First-principles data

| Crystal | Symmetry | Case | Method | Remark | Result |
|---|---|---|---|---|---|
| the reaction Ni(CH2CHCH)* → Ni* + CH2CHCH* on Ni-terminated δ-Ni2Si(100) (axes b < a < c) precovered with 8.6 SiCl per nm² | - | 1.05 nm² cell | rev-vdW-DF2 | this method missed its lab check on clean surfaces' barriers; the layer has a lower arrangement that the search missed; the barrier may be far too high, as the path may not begin at the reactant's lowest pose; the saddle has no imaginary mode on a rigid slab; the layer rearranges into a higher form than its reference, and a lower one may exist | energy of the transition state less that on the clean surface, both relative to the gas 3.24 eV |
| amorphous In-Zn-O with In:Zn = 5:1 | - | Zn atom (bonded to 5 O; to 4 O without the defect; 2.53 Å from the defect) at interstitial H (charge -1; as a hydroxyl; nearest metals Zn at 2.5 Å, In at 2.6 Å, In at 2.6 Å, In at 2.7 Å and In at 3.1 Å) | r2SCAN meta-GGA | not checked against measurements; a learned potential made the glass; it may ionize in a larger cell; metals trap two of the electrons, and in HSE06 such forms are almost never as stable as charge +1; includes a lasting rearrangement of the glass; without the cell's charged background, about 0.2 eV higher per unit of positive charge; with the core hole its sign may differ | initial-state Zn 1s binding-energy shift (relative to its element's mean in the defect-free film) -0.38 eV; initial-state Zn 1s binding-energy shift (relative to the same atom without the defect) -0.73 eV |
| amorphous In-Zn-O with In:Zn = 1:2 | - | Zn atom (bonded to 5 O; 3.60 Å from the defect) at interstitial H (charge -1; as H on metal; nearest metals Zn at 1.6 Å, In at 2.2 Å, Zn at 2.4 Å, Zn at 3.1 Å and In at 3.3 Å) | HSE06 on r2SCAN geometries | such values missed their lab check; a learned potential made the glass; usually not the lowest form at this charge | quadrupole coupling C_Q of ⁶⁷Zn 12.6 MHz |
| rutile TiO$_2$ (110) surface after fluorination (5.2 × 10¹⁴ terminal and 5.2 × 10¹⁴ bridging F atoms/cm²) | - | surface Ti atom (bonded to 4 O and 2 F, and to O of the adsorbate; 1.5 Å below the adsorbate-free surface's top heavy atom) beside intact adsorbed MeOH, coverage 0.87 per nm² | r2SCAN on r2SCAN+rVV10 geometries | one of several forms of this termination; the surface is metastable, as it has a lower form | Bader charge of Ti (ground state) 2.36 e |
| a-InGaZnO (In:Ga:Zn = 3:1:1) | - | In atom (bonded to 5 O; to 6 O without the defect; 2.76 Å from the defect) at an O vacancy (charge +2; the missing O was bonded to 4 In; nearest metals In at 2.2 Å, In at 2.4 Å, In at 2.5 Å, In at 2.8 Å and Zn at 3.3 Å) | r2SCAN meta-GGA | such values missed their lab check, which had only other elements; a learned potential made the glass; includes a lasting rearrangement of the glass | quadrupole coupling C_Q of ¹¹⁵In 307 MHz; field-gradient asymmetry η 0.48 |
| tetragonal TiPbO$_3$ | P4mm, No. 99 | Be incorporated on the Ti sublattice (BeTi) | HSE06 hybrid DFT | the host's gap is unsure | transition level above valence band (0/-2) 0.53 eV; transition level below conduction band (0/-2) 2.59 eV |
| SiMe2(NMe2)2 adsorbed on amorphous Al2O3 with 7.2 F per nm² | - | coverage 0.90 per nm², intact | r2SCAN+rVV10 | not checked against measurements; one small patch, and a learned potential made the glass; the surface is metastable, as it has a lower form | adsorption energy (negative if bound) -2.09 eV |
| Hf(CH$_3$)* + H* → Hf* + CH$_4$* on Si-terminated HfSi(210) (axes b < c < a) | - | - | harmonic transition-state theory on r2SCAN+rVV10//rev-vdW-DF2 | the same calculation in rev-vdW-DF2 missed its lab check on barriers; the saddle is only one stage's, and another may be higher; DFT didn't follow the whole path | log10 of the backward rate constant in s⁻¹ (300 °C, per site at unit coverages) 11.7 |
| 3C-SiC | F$\bar{4}$3m, No. 216 | O incorporated on the C sublattice complexed with H in an interstitial position ($\mathrm{O_{C}}$–$\mathrm{H_{i}}$), 3C polytype, charge +1, C2v symmetry, local vibrational mode: the 2nd highest of 3 | r2SCAN meta-GGA | - | share of the mode's kinetic energy (on the defect's H) 0.91; share of the mode's kinetic energy (on the defect's O) 0.07; angle of the motion from a ⟨100⟩ direction (for the defect's H) 1 degrees |
| aqueous conversion of [B(C2H4NO2)(C2H5NO2)(OH)2] (tetrahedral, singlet, ligand bound by 1 amine N and 1 carboxyl O, protonated at amine N) to [B(C2H4NO2)2(OH)] (tetrahedral, singlet, ligand bound by 2 amine N and 1 carboxyl O) | - | balanced by liquid water; ligand, in any protonation state: glycinate | ωB97M-V/SMD//B3LYP-D4 with no outer waters | not checked against measurements | standard Gibbs energy change at 25 °C 3.5 kJ/mol |
| amorphous InGaZnO$_4$ containing an Cl_i defect | - | mean over sites | HSE06 hybrid DFT | a learned potential made the glass; not checked against measurements; a lower hop is often missed; one hop doesn't show how mobile it is | lowest single-hop barrier (charge -1, Cl moves to another place) 1.21 eV |
| fluorinated rutile GeO$_2$(110) surface (5.6 terminal and 5.6 bridging F per nm²) after adsorption of 1.9 HF per nm² | - | removal of one surface atom as GeF4(g), 1.07 nm² cell | r2SCAN+rVV10 | not checked against measurements; an upper bound; sensitive to the slab's thickness | removal energy (at the easiest site found, with any ligands taken from the surface) 2.66 eV |
| CH2OH adsorbed on Ir(211) precovered with 1.6 hfac per nm² | - | 1.82 nm² cell, hfac: hexafluoroacetylacetonate | RPBE//rev-vdW-DF2 | the same calculation in rev-vdW-DF2 missed its lab check on clean surfaces | formation energy (against CH4(g), H2O(g) and H2(g)) 0.68 eV |
| orthorhombic ZrPbO$_3$ | Pbam, No. 55 | Bi incorporated on the Pb sublattice (BiPb), on the 4h site with 8 O neighbours at a mean 2.73 Å | HSE06 hybrid DFT | this charge state isn't settled | distance from the Bi atom to its nearest neighbour, O (charge +3) 2.21 Å; displacement of the Bi atom from the lattice site (charge +3) 0.65 Å; distance from the Bi atom to its nearest neighbour, O (charge +1) 2.18 Å; displacement of the Bi atom from the lattice site (charge +1) 0.22 Å; distance from the Bi atom to its nearest neighbour, O (charge -5) 3.04 Å; displacement of the Bi atom from the lattice site (charge -5) 1.06 Å |
| (2×1)-reconstructed Si$_{0.5}$Ge$_{0.5}$(100) surface with each dimer atom terminated by one chlorine atom | - | etch step (*Ge)GeCl3 + Cl2(g) → *GeCl + GeCl4(g) (Cl2 breaking the last Ge-Ge back bond; once the site has reacted with 2 Cl2), at the Ge that starts bonded to Cl at 2.17, Cl at 2.17, Cl at 2.19 and Ge at 2.57 Å, whose 2.57 Å bond breaks, 1.22 nm² cell | HSE06-D3(BJ)//r2SCAN+rVV10 | includes the strain of a crowded layer; its k-points omit Γ, so the gap may be too wide; one random arrangement of the alloy | computed gap of the thin slab with its surface states (before the step) 2.01 eV; highest occupied level of the slab (before the step, relative to vacuum) -6.84 eV; lowest unoccupied level of the slab (before the step, relative to vacuum) -4.83 eV |
| a-InGaZnO (In:Ga:Zn = 2:1:1) | - | In atom (neighbours O at 2.07, 2.10, 2.12, 2.21 and 2.22 Å; nearest metal Zn at 3.15 Å), defect-free, quenched sample 8 | r2SCAN meta-GGA | not checked against measurements; a learned potential made the glass | initial-state In 1s binding-energy shift (relative to its element's mean in the defect-free film) -0.07 eV |
| polar Pca2₁ phase of Hf$_{0.5}$Zr$_{0.5}$O$_2$ doped with C on 1.56% of anion sites and compensated by vacancies on 1.56% of O sites | - | stress-free, one quasi-random Hf16Zr16CO62 cell, uniform polarization reversal through the tetragonal structure | DFT-LDA | the same calculation in r2SCAN+rVV10 missed its lab check; real films switch at far lower fields | intrinsic coercive field from the path's steepest slope (forward) 9.3 MV/cm; intrinsic coercive field from the path's steepest slope (backward) 8.1 MV/cm |
| C | Fd-3m | Zr on C's site at the intrinsic stacking fault on (111), charge 0, relative to its site in the bulk | HSE06 on r2SCAN geometries (VASP) | not checked against measurements; a lower structure may be missing | site energy (0.3 Å from the fault's middle, in hexagonal stacking) -0.889 eV; site energy (1.8 Å from the fault's middle, in hexagonal stacking) 0.043 eV |
| Si | - | substitutional In complexed with substitutional Sn (InSi–SnSi), net spin 1 μB at charge 0 and 0 μB at charge -1 | HSE06 hybrid DFT | the pair isn't bound at some charges; such energies were too low in their lab check | vertical emission energy if radiative (electron capture at charge 0) 0.61 eV; vertical photoionization energy (electron release from charge -1) 0.90 eV; vertical emission energy if radiative (hole capture at charge -1) 0.24 eV; vertical photoionization energy (hole release from charge 0) 0.53 eV |
| single O vacancy near where HfO$_2$ meets the In-terminated (001) face of InP | - | 1.2 Å into the amorphous HfO2 from interface 1, the upper cation-terminated (001) face of InP against HfO2, at a site bonded to 2 Hf + 1 In | HSE06 hybrid DFT | one site in one model; a nearby site is lower; a lower state of another sort isn't counted; a lower structure may be missing; this method missed its lab check | transition level above valence band of InP (+2/0) 1.08 eV; transition level below conduction band of InP (+2/0) 0.24 eV; transition level above valence band of amorphous HfO2 (+2/0) 2.82 eV; transition level below conduction band of amorphous HfO2 (+2/0) 2.73 eV |
| amorphous In-Ga-O with In:Ga = 1:2 | - | H atom (of a hydroxyl; nearest O at 0.974 and 2.04 Å; its O has Ga at 1.85 Å (which has 4 O), In at 2.15 Å (6 O)) at interstitial H (charge +1; as a hydroxyl; nearest metals Ga at 2.4 Å, In at 2.6 Å, In at 2.7 Å, In at 3.0 Å and Ga at 3.1 Å) | r2SCAN meta-GGA | such values missed their lab check, which had only other elements; a learned potential made the glass | quadrupole coupling C_Q of ²H 0.264 MHz; field-gradient asymmetry η 0.09 |
| SiH$_3$CH$_3$* → SiH$_2$CH$_3$* + H* on Co/Si-terminated CoSi(100) with 3.2 Me-amd per nm² | - | 1.56 nm² cell, Me-amd: N,N'-dimethylacetamidinate | RPBE//rev-vdW-DF2 | the layer has a lower arrangement that the search missed | energy of the transition state relative to the gas-phase reactant 1.60 eV |
| a-InGaZnO (In:Ga:Zn = 1:3:6) | - | Zn atom (bonded to 4 O; 2.37 Å from the defect) at interstitial H (charge -1; as a hydroxyl; nearest metals Zn at 2.4 Å, Zn at 2.4 Å, Ga at 2.6 Å, In at 2.7 Å and Ga at 3.0 Å) | LAK on r2SCAN geometries | such values missed their lab check; a learned potential made the glass; metals trap two of the electrons, and in HSE06 such forms are almost never as stable as charge +1; includes a lasting rearrangement of the glass | quadrupole coupling C_Q of ⁶⁷Zn 38.7 MHz |
| antiparallel two-layer stack with PtSe$_2$ below, MgCl$_2$ above and atomic planes ordered AbC AcB from the bottom up | - | sites lettered from the bottom, anions in capitals, strained to a common lattice | rev-vdW-DF2 | not checked against measurements; sensitive to the choice of valence shells | interlayer spacing between the facing atomic planes 3.156 Å |
| a-CaMgSi$_2$O$_6$ | - | reaction Ca-O + H2 → Ca-H + H-O of one molecule with one Ca-O bond, at one 2.31 Å bond picked for a low transition state, with the attacked Ca bonded to 6 O, and the leaving O to 1 Si and 2 Ca at angles of 108° and 132° to the bond, with the molecule beside it, before it reacts | r2SCAN+rVV10 | a learned potential made the glass | Bader charge of the attacked Ca 1.66 e; Bader charge of the leaving O -1.56 e; Bader charge of the molecule's attacking H -0.05 e; Bader charge of the transferred H 0.02 e |
| a-Zn$_2$SiO$_4$ | - | reaction Si-O + CH3OH → Si-OCH3 + H-O of one molecule with one Si-O bond, at one 1.65 Å bond picked as typical, with the attacked Si bonded to 4 O, and the leaving O to 1 Si and 2 Zn at angles of 90° and 161° to the bond | transition-state theory on r2SCAN+rVV10 | not checked against measurements; a learned potential made the glass; other bonds change too; the search is unsure in glasses with a metal; the attacked bond doesn't fully break; includes a lasting rearrangement of the glass; no tunnelling or back reaction | log10 of the rate per bond in s⁻¹ (in equilibrium with the gas at 1 bar, 400 °C) -16.1; log10 of the rate per bond in s⁻¹ (in equilibrium with the gas at 1 bar, 900 °C) -8.0 |
| rearranged form of amorphous SiO2 with F | - | one impact of a neutral 5 eV Cl atom, incident along the normal, on a line that passes 0.56 Å from F 1.4 Å below the top and 0.92 Å from Si 2.3 Å below the top, slab at 0 K, depths below the host's highest atom, negative above it | r2SCAN molecular dynamics | one trajectory, not a mean; a learned potential made the glass | distance from the projectile to its nearest atom (at 1.3 fs) 3.26 Å; distance from the projectile to its nearest atom (at 13.3 fs) 2.64 Å; distance from the projectile to its nearest atom (at 25.5 fs) 2.05 Å; distance from the projectile to its nearest atom (at 36.1 fs) 1.82 Å; distance from the projectile to its nearest atom (at 44.8 fs) 2.04 Å; distance from the projectile to its nearest atom (at 82.2 fs) 2.02 Å |
| Mo in place of one Ti atom 4.6 Å below the Si/Ti-terminated C54-TiSi2(131) surface | - | axes a < b < c | RPBE on rescaled rev-vdW-DF2 geometries | the same calculation in rev-vdW-DF2 missed its lab check on pure metals | substitution energy (Mo taken from solid Mo, Ti returned to solid Ti) 0.13 eV |
| InAlP2 (P-4m2) with Cd on 6.25% of the Al sites (6.8×10²⁰ cm⁻³) | - | ordered alloy, periodic array of neutral dopants, at the undoped r2SCAN lattice, no spin-orbit coupling | r2SCAN meta-GGA | not checked against measurements | Fermi level below the valence band edge (undoped host with as many holes in jellium) 0.211 eV |
| initially clean Mo(100) with 10.1 F atoms added per nm² | - | recoil ejection of F from the surface, kick along the outward normal to the F atom, which has 2 F-Mo bonds to the surface and is outermost, 0.79 nm² cell at 0 K | r2SCAN+rVV10 on r2SCAN geometries | the same calculation in r2SCAN missed its lab check on differences between elements' cohesive energies | frozen-atom removal energy (to take neutral F far away with every atom frozen) 5.56 eV |
| heavily S-doped GaAlAs$_2$ (P-4m2) with 3.12% substitution on the As sublattice (6.8×10²⁰ cm⁻³) | - | ordered alloy, periodic array of neutral dopants, at the undoped r2SCAN lattice, no spin-orbit coupling | HSE06 on r2SCAN geometries | not checked against measurements; the sampled k-points may miss some valleys | Fermi level above the conduction band edge 0.423 eV |
| In substituting for Si near the a-SiO$_2$/a-InGaZnO$_4$ interface | - | 0.2 Å into the amorphous SiO2 from interface 1, at a site bonded to 4 O, Fermi level at the VBM of amorphous InGaZnO4, against tetragonal In and Si | HISS | one site in one model; a hybrid's energy for a metal is a doubtful reference; not checked against measurements | formation energy (charge 0) 6.71 eV; formation energy (charge -1) 8.23 eV |